Simulation summary

PbMnSr (No. 129) by DFT-LDA (remark: not the ground state) -> volume per atom 26.2 A^3/atom